| formula | case | theory | nearest-neighbor distance from adsorbate Ni to surface Ni [Å] | d(Ni_ads–Al_surf), shortest [Å] | d(N_ads–Ni_surf), shortest [Å] | d(N_ads–Al_surf), shortest [Å] | d(O_ads–Al_surf), shortest [Å] | d(O_ads–Ni_surf), shortest [Å] |
|---|---|---|---|---|---|---|---|---|
| NiCp(NO) adsorbed on Al/Ni-terminated NiAl(110) precovered with 6.4 CH3 per nm² | surface cell area 0.94 nm² | rev-vdW-DF2 | 2.43 | 2.66 | 1.85 | 1.91 | 1.89 | 2.09 |